DFT results

formula & case & method & Hf effective coordination number & mean bond distance of Hf to its bonded neighbours [angstrom] & O effective coordination number & mean bond distance of O to its bonded neighbours [angstrom] & S effective coordination number & mean bond distance of S to its bonded neighbours [angstrom] \\
\hline
monoclinic (P21/c) HfO2 with S on 6.25% of the anion sites & stress-free, Hf32O60S4 cell & r2SCAN+rVV10 & 6.5 & 2.143 & 3.4 & 2.137 & 3.7 & 2.558 \\